First-principles data

## reaction Co(CH3N(CH3)CH2CHN(CH3)CH3)* → Co* + CH3N(CH3)CH2CHN(CH3)CH3* on Co/Si-terminated CoSi2(110)
rev-vdW-DF2 results
transition-state Co–N bond length for the bond being broken: 3.12 Å
TS imaginary mode frequency with a frozen slab (absolute value): 23 cm⁻¹
total net Bader charge of the adsorbed species in the TS geometry: -0.67 e
ΔE_ZPE‡ for the forward reaction: -0.04 eV

## reaction Co(iPr-amd)2* + H* → Co(iPr-amd)* + HiPr-amd* on Co(0001), HiPr-amd: N,N'-diisopropylacetamidine, iPr-amd: N,N'-diisopropylacetamidinate
rev-vdW-DF2 results
remark: DFT didn't follow the whole path
transition-state Co–N bond length for the bond being broken: 3.71 Å
total net Bader charge of the adsorbed species in the TS geometry: -0.52 e
ΔE_ZPE‡ for the forward reaction: -0.08 eV